Calculated properties

According to HSE06, Pca2₁ HfO₂ with 6.25% Si on the cation sites (stress-free, one quasi-random Hf30Si2O64 cell, single domain, axis 1 the long one and 3 along the polarization as counted from fluorite) (remark: not checked against measurements) has an elastic constant C44 of 89 GPa, an elastic constant C55 of 20 GPa and an elastic constant C66 of 98 GPa.
According to r2SCAN+rVV10, orthorhombic Pca2_1 Hf₀.₅Zr₀.₅O₂ with Al and Ge on 12.5% and 6.25% of the cation sites and compensating V_O on 3.12% of the O sites (stress-free, one quasi-random Hf13Zr13Al4Ge2O62 cell, single domain, axis 1 the long one and 3 along the polarization as counted from fluorite) (remark: not checked against measurements; the polar phase is strongly distorted) has an elastic constant C44 of 74 GPa, an elastic constant C55 of 43 GPa and an elastic constant C66 of 87 GPa.
At the r2SCAN level, polar orthorhombic (Pca21) HfO2 with Nd on 6.25% of the cation sites and compensating vacancies on 1.56% of the O sites ((111) film at 0% biaxial strain, one quasi-random Hf30Nd2O63 cell, single domain, axis 1 the long one and 3 along the polarization as counted from fluorite) (remark: not checked against measurements) shows an elastic constant C44 of 90 GPa, an elastic constant C55 of 79 GPa and an elastic constant C66 of 117 GPa.
At the r2SCAN level, La,Nb-codoped polar orthorhombic ZrO₂ (Pca2₁) with 6.25% La and 6.25% Nb on the cation sites ((001) film at +2% biaxial strain, one quasi-random Zr28La2Nb2O64 cell, single domain, axis 1 the long one and 3 along the polarization as counted from fluorite) (remark: not checked against measurements) shows an elastic constant C44 of 66 GPa, an elastic constant C55 of 28 GPa and an elastic constant C66 of 71 GPa.
According to PBEsol, vacancy-compensated Al-doped Pca2₁ HfO₂, Al on 6.25% of cation sites and vacancies on 1.56% of O sites ((001) film at -1% biaxial strain, one quasi-random Hf30Al2O63 cell, single domain, axis 1 the long one and 3 along the polarization as counted from fluorite) (remark: not checked against measurements) has an elastic constant C44 of 72 GPa, an elastic constant C55 of 71 GPa and an elastic constant C66 of 113 GPa.
At the r2SCAN+rVV10 level, polar orthorhombic (Pca21) HfO2 with Sc on 6.25% of the cation sites and compensating vacancies on 1.56% of the O sites ((001) film at +3% biaxial strain, one quasi-random Hf30Sc2O63 cell, single domain, axis 1 the long one and 3 along the polarization as counted from fluorite) (remark: not checked against measurements) shows an elastic constant C44 of 82 GPa, an elastic constant C55 of 54 GPa and an elastic constant C66 of 92 GPa.
According to LDA, polar orthorhombic (Pca21) HfO2 with Si on 6.25% of the cation sites ((001) film at +1% biaxial strain, one quasi-random Hf30Si2O64 cell, single domain, axis 1 the long one and 3 along the polarization as counted from fluorite) (remark: not checked against measurements) has an elastic constant C44 of 83 GPa, an elastic constant C55 of 57 GPa and an elastic constant C66 of 90 GPa.
At the HSE06 level, polar orthorhombic (Pca21) ZrO₂ with V on 12.5% of the cation sites and N on 6.25% of the anion sites (stress-free, one quasi-random Zr28V4O60N4 cell, single domain, axis 1 the long one and 3 along the polarization as counted from fluorite) (remark: not checked against measurements; the polar phase is strongly distorted; a more distorted form of the stress-free polar phase is lower) shows an elastic constant C44 of 71 GPa, an elastic constant C55 of 35 GPa and an elastic constant C66 of 77 GPa.
According to PBEsol, vacancy-compensated Sc-doped Pca2₁ Hf₀.₅Zr₀.₅O₂, Sc on 6.25% of cation sites and vacancies on 1.56% of O sites ((111) film at -2% biaxial strain, one quasi-random Hf15Zr15Sc2O63 cell, single domain, axis 1 the long one and 3 along the polarization as counted from fluorite) (remark: not checked against measurements) has an elastic constant C44 of 82 GPa, an elastic constant C55 of 88 GPa and an elastic constant C66 of 123 GPa.
According to PBEsol, Pca2₁ Hf₀.₅Zr₀.₅O₂ with 6.25% Ge on the cation sites ((001) film at -2% biaxial strain, one quasi-random Hf15Zr15Ge2O64 cell, single domain, axis 1 the long one and 3 along the polarization as counted from fluorite) (remark: not checked against measurements) has an elastic constant C44 of 85 GPa, an elastic constant C55 of 86 GPa and an elastic constant C66 of 132 GPa.
At the r2SCAN level, vacancy-compensated Gd-doped Pca2₁ ZrO₂, Gd on 6.25% of cation sites and vacancies on 1.56% of O sites ((001) film at -2% biaxial strain, one quasi-random Zr30Gd2O63 cell, single domain, axis 1 the long one and 3 along the polarization as counted from fluorite) (remark: not checked against measurements) shows an elastic constant C44 of 72 GPa, an elastic constant C55 of 80 GPa and an elastic constant C66 of 122 GPa.
At the HSE06 level, polar orthorhombic (Pca21) HfO2 with Co on 6.25% of the cation sites and compensating vacancies on 3.12% of the O sites (stress-free, one quasi-random Hf30Co2O62 cell, single domain, axis 1 the long one and 3 along the polarization as counted from fluorite) (remark: not checked against measurements) shows an elastic constant C44 of 85 GPa, an elastic constant C55 of 73 GPa and an elastic constant C66 of 112 GPa.
According to r2SCAN+rVV10, orthorhombic Pca2_1 ZrO₂ with Y and Ga on 6.25% and 6.25% of the cation sites and compensating V_O on 3.12% of the O sites (stress-free, one quasi-random Zr28Y2Ga2O62 cell, single domain, axis 1 the long one and 3 along the polarization as counted from fluorite) (remark: not checked against measurements) has an elastic constant C44 of 63 GPa, an elastic constant C55 of 58 GPa and an elastic constant C66 of 93 GPa.
According to LDA, orthorhombic Pca2_1 Hf₀.₅Zr₀.₅O₂ with Gd and Ge on 12.5% and 6.25% of the cation sites and compensating V_O on 3.12% of the O sites (stress-free, one quasi-random Hf13Zr13Gd4Ge2O62 cell, single domain, axis 1 the long one and 3 along the polarization as counted from fluorite) (remark: not checked against measurements) has an elastic constant C44 of 63 GPa, an elastic constant C55 of 46 GPa and an elastic constant C66 of 93 GPa.
At the HSE06 level, vacancy-compensated Sr-doped Pca2₁ Hf₀.₇₅Zr₀.₂₅O₂, Sr on 6.25% of cation sites and vacancies on 3.12% of O sites (stress-free, one quasi-random Hf23Zr7Sr2O62 cell, single domain, axis 1 the long one and 3 along the polarization as counted from fluorite) (remark: not checked against measurements) shows an elastic constant C44 of 89 GPa, an elastic constant C55 of 72 GPa and an elastic constant C66 of 103 GPa.
At the LDA level, vacancy-compensated Ba-doped Pca2₁ HfO₂, Ba on 3.12% of cation sites and vacancies on 1.56% of O sites ((001) film at 0% biaxial strain, one quasi-random Hf31BaO63 cell, single domain, axis 1 the long one and 3 along the polarization as counted from fluorite) (remark: not checked against measurements) shows an elastic constant C44 of 93 GPa, an elastic constant C55 of 94 GPa and an elastic constant C66 of 129 GPa.
At the r2SCAN level, vacancy-compensated Y-doped Pca2₁ ZrO₂, Y on 6.25% of cation sites and vacancies on 1.56% of O sites ((111) film at -1% biaxial strain, one quasi-random Zr30Y2O63 cell, single domain, axis 1 the long one and 3 along the polarization as counted from fluorite) (remark: not checked against measurements) shows an elastic constant C44 of 81 GPa, an elastic constant C55 of 77 GPa and an elastic constant C66 of 112 GPa.
At the LDA level, polar orthorhombic (Pca21) ZrO2 with Ba on 6.25% of the cation sites and compensating vacancies on 3.12% of the O sites ((111) film at +2% biaxial strain, one quasi-random Zr30Ba2O62 cell, single domain, axis 1 the long one and 3 along the polarization as counted from fluorite) (remark: not checked against measurements; the polar phase is strongly distorted) shows an elastic constant C44 of 73 GPa, an elastic constant C55 of 58 GPa and an elastic constant C66 of 53 GPa.
According to LDA, Pca2_1 ZrO₂:Ce (6.25% of cation sites) with the dopants placed in successive adjacent cation planes perpendicular to the polar phase's c axis (stress-free, Zr30Ce2O64 cell, single domain, axis 1 the long one and 3 along the polarization as counted from fluorite) (remark: not checked against measurements) has an elastic constant C44 of 84 GPa, an elastic constant C55 of 87 GPa and an elastic constant C66 of 123 GPa.
According to PBEsol, vacancy-compensated Mg-doped Pca2₁ HfO₂, Mg on 9.38% of cation sites and vacancies on 4.69% of O sites (stress-free, one quasi-random Hf29Mg3O61 cell, single domain, axis 1 the long one and 3 along the polarization as counted from fluorite) (remark: not checked against measurements) has an elastic constant C44 of 62 GPa, an elastic constant C55 of 60 GPa and an elastic constant C66 of 88 GPa.
According to r2SCAN, orthorhombic Pca2_1 ZrO₂ with La and Y on 3.12% and 3.12% of the cation sites and compensating V_O on 1.56% of the O sites (stress-free, one quasi-random Zr30LaYO63 cell, single domain, axis 1 the long one and 3 along the polarization as counted from fluorite) (remark: not checked against measurements) has an elastic constant C44 of 81 GPa, an elastic constant C55 of 75 GPa and an elastic constant C66 of 107 GPa.
According to PBEsol, vacancy-compensated Sc-doped Pca2₁ ZrO₂, Sc on 6.25% of cation sites and vacancies on 1.56% of O sites ((001) film at +3% biaxial strain, one quasi-random Zr30Sc2O63 cell, single domain, axis 1 the long one and 3 along the polarization as counted from fluorite) (remark: not checked against measurements) has an elastic constant C44 of 68 GPa, an elastic constant C55 of 44 GPa and an elastic constant C66 of 74 GPa.
At the r2SCAN+rVV10 level, Pca2₁ HfO₂ with 6.25% Ce on the cation sites ((001) film at -3% biaxial strain, one quasi-random Hf30Ce2O64 cell, single domain, axis 1 the long one and 3 along the polarization as counted from fluorite) (remark: not checked against measurements) shows an elastic constant C44 of 101 GPa, an elastic constant C55 of 110 GPa and an elastic constant C66 of 160 GPa.
According to r2SCAN+rVV10, Pca2₁ Hf₀.₅Zr₀.₅O₂ with 6.25% Ti on the cation sites ((111) film at +1% biaxial strain, one quasi-random Hf15Zr15Ti2O64 cell, single domain, axis 1 the long one and 3 along the polarization as counted from fluorite) (remark: not checked against measurements) has an elastic constant C44 of 86 GPa, an elastic constant C55 of 71 GPa and an elastic constant C66 of 119 GPa.
At the LDA level, polar orthorhombic (Pca21) ZrO₂ with Al on 6.25% of the cation sites and F on 3.12% of the anion sites (stress-free, one quasi-random Zr30Al2O62F2 cell, single domain, axis 1 the long one and 3 along the polarization as counted from fluorite) (remark: not checked against measurements) shows an elastic constant C44 of 69 GPa, an elastic constant C55 of 66 GPa and an elastic constant C66 of 113 GPa.
According to r2SCAN, vacancy-compensated Ba-doped Pca2₁ Hf₀.₅Zr₀.₅O₂, Ba on 3.12% of cation sites and vacancies on 1.56% of O sites ((001) film at -1% biaxial strain, one quasi-random Zr16Hf15BaO63 cell, single domain, axis 1 the long one and 3 along the polarization as counted from fluorite) (remark: not checked against measurements) has an elastic constant C44 of 90 GPa, an elastic constant C55 of 88 GPa and an elastic constant C66 of 124 GPa.
At the r2SCAN level, vacancy-compensated Ca-doped Pca2₁ HfO₂, Ca on 3.12% of cation sites and vacancies on 1.56% of O sites ((111) film at -2% biaxial strain, one quasi-random Hf31CaO63 cell, single domain, axis 1 the long one and 3 along the polarization as counted from fluorite) (remark: not checked against measurements) shows an elastic constant C44 of 94 GPa, an elastic constant C55 of 92 GPa and an elastic constant C66 of 132 GPa.
At the PBEsol level, vacancy-compensated Gd-doped Pca2₁ ZrO₂, Gd on 12.5% of cation sites and vacancies on 3.12% of O sites ((111) film at +2% biaxial strain, one quasi-random Zr28Gd4O62 cell, single domain, axis 1 the long one and 3 along the polarization as counted from fluorite) (remark: not checked against measurements; the polar phase is strongly distorted; a more distorted form of the stress-free polar phase is lower) shows an elastic constant C44 of 52 GPa, an elastic constant C55 of 38 GPa and an elastic constant C66 of 70 GPa.
At the r2SCAN+rVV10 level, polar orthorhombic (Pca21) Hf0.5Zr0.5O2 with La on 12.5% of the cation sites, Ce on 6.25% of the cation sites and compensating vacancies on 3.12% of the O sites (stress-free, one quasi-random Hf13Zr13La4Ce2O62 cell, single domain, axis 1 the long one and 3 along the polarization as counted from fluorite) (remark: not checked against measurements; the polar phase is strongly distorted) shows an elastic constant C44 of 75 GPa, an elastic constant C55 of 66 GPa and an elastic constant C66 of 84 GPa.
At the LDA level, polar orthorhombic (Pca21) HfO2 with B on 6.25% of the cation sites and compensating vacancies on 1.56% of the O sites (stress-free, one quasi-random Hf30B2O63 cell, single domain, axis 1 the long one and 3 along the polarization as counted from fluorite) (remark: not checked against measurements) shows an elastic constant C44 of 82 GPa, an elastic constant C55 of 82 GPa and an elastic constant C66 of 117 GPa.
According to LDA, La,Ta-codoped polar orthorhombic ZrO₂ (Pca2₁) with 6.25% La and 6.25% Ta on the cation sites (stress-free, one quasi-random Zr28La2Ta2O64 cell, single domain, axis 1 the long one and 3 along the polarization as counted from fluorite) (remark: not checked against measurements) has an elastic constant C44 of 83 GPa, an elastic constant C55 of 85 GPa and an elastic constant C66 of 121 GPa.
According to LDA, polar orthorhombic (Pca2_1) HfO₂, Si on 6.25% of cation sites, uncompensated O vacancies on 3.12% of O sites (stress-free, one quasi-random Hf30Si2O62 cell, single domain, axis 1 the long one and 3 along the polarization as counted from fluorite) (remark: not checked against measurements) has an elastic constant C44 of 94 GPa, an elastic constant C55 of 82 GPa and an elastic constant C66 of 123 GPa.